1. α′-Ag3In (Pm-3m): GGA-PBEsol (remark: doubtful) density of states within about 0.2 eV of the Fermi energy 0.317 states/eV per atom, Fermi-surface average of v_F 11.75 10⁵ m/s
2. Au3Ag3Sn2 (Pmm2), +0.8% uniaxial strain along [010]: LDA (remark: doubtful) density of states within about 0.2 eV of the Fermi energy 0.297 states/eV per atom
3. yuanjiangite (AuSn): GGA-PBEsol density of states within about 0.2 eV of the Fermi energy 0.318 states/eV per atom, Fermi-surface average of v_F 11.39 10⁵ m/s
4. B2 AuCd (Pm-3m): GGA-PBE density of states within about 0.2 eV of the Fermi energy 0.252 states/eV per atom, Fermi-surface average of v_F 15.07 10⁵ m/s
5. orthorhombic Ge₄Si₂Ta₃ (C222): LAK density of states within about 0.2 eV of the Fermi energy 0.335 states/eV per atom
6. SnCd2Se2Te (P3m1), at 1.5 GPa: PW91 density of states within about 0.2 eV of the Fermi energy 0.145 states/eV per atom
7. orthorhombic C₂N₂NbW₃ (Pmm2): GGA-PBEsol density of states within about 0.2 eV of the Fermi energy 0.209 states/eV per atom
8. tetragonal AgAl₃ (I4/mmm): SCAN density of states within about 0.2 eV of the Fermi energy 0.325 states/eV per atom, Fermi-surface average of v_F 13.59 10⁵ m/s
9. orthorhombic AsGa₃N₂ (Imm2), shear strain of +4.5% between the [100] and [010] directions: r²SCAN+D3(BJ) density of states within about 0.2 eV of the Fermi energy 0.029 states/eV per atom
10. In2NSb (Cm), -1.2% uniaxial strain along [100]: LDA (remark: doubtful: the average over energy may be far from the value at the Fermi level itself, and can even change the other way) density of states within about 0.2 eV of the Fermi energy 0.189 states/eV per atom
11. cubic NbO₃Sr: WC (remark: doubtful) density of states within about 0.2 eV of the Fermi energy 0.234 states/eV per atom
12. orthorhombic TaW₃ (Ama2): PBE+SOC density of states within about 0.2 eV of the Fermi energy 0.641 states/eV per atom
13. cubic Ga₄NP₃ (P4̄3m): GGA-PBE (remark: doubtful) density of states within about 0.2 eV of the Fermi energy 0.024 states/eV per atom
14. trigonal Al₄MoPt₂Ru₂ (P3m1): rSCAN (remark: doubtful: the average over energy may be far from the value at the Fermi level itself, and can even change the other way) density of states within about 0.2 eV of the Fermi energy 0.669 states/eV per atom
15. Cd3CTe (Pmmm): PBEsol+SOC density of states within about 0.2 eV of the Fermi energy 0.242 states/eV per atom
16. cubic Co₂CuSn (F4̄3m), at 1.5 GPa: optB86b-vdW density of states within about 0.2 eV of the Fermi energy 1.476 states/eV per atom, Fermi-surface average of v_F 2.161 10⁵ m/s, spin polarization near the Fermi level -71.29 %, largest atomic spin magnetic moment 1.357 μB
17. trigonal B₂C₂CuIn (P3̄m1), at 3 GPa: GGA-PBE density of states within about 0.2 eV of the Fermi energy 0.189 states/eV per atom
18. Fe2CoAu (P4/mmm), -4.5% biaxial strain in the (110) plane, other dimensions held: GGA-PBEsol density of states within about 0.2 eV of the Fermi energy 0.883 states/eV per atom, Fermi-surface average of v_F 2.938 10⁵ m/s, spin polarization near the Fermi level -61.08 %, largest atomic spin magnetic moment 2.561 μB
19. Cd4Se3S (Pm-3m), +1% biaxial strain in the (001) plane: rSCAN (remark: doubtful) density of states within about 0.2 eV of the Fermi energy 0.043 states/eV per atom
20. orthorhombic MgW (Cmmm), +1.5% (001) biaxial strain: LDA density of states within about 0.2 eV of the Fermi energy 0.545 states/eV per atom, Fermi-surface average of v_F 4.966 10⁵ m/s, strain energy per atom 8.926 meV atom⁻¹, avg. in-plane stress (+ = tension) 5.836 GPa
21. hexagonal CrSbTi (P6̄2m): rev-vdW-DF2 density of states within about 0.2 eV of the Fermi energy 0.955 states/eV per atom, spin polarization near the Fermi level -15.63 %, largest atomic spin magnetic moment 2.229 μB
22. monoclinic ordered PtGe₀.₅Si₀.₅ (P2₁), using the Ni₂GeSi cell parameters: GGA-PBE density of states within about 0.2 eV of the Fermi energy 0.280 states/eV per atom
23. Na2CuBiF6 (P4/mmm): GGA-PBE density of states within about 0.2 eV of the Fermi energy 0.129 states/eV per atom
24. hexagonal CoSiTi (P6̄2m), +0.5% (0001) biaxial strain: r²SCAN density of states within about 0.2 eV of the Fermi energy 0.672 states/eV per atom, strain energy per atom 0.685 meV atom⁻¹, avg. in-plane stress (+ = tension) 1.641 GPa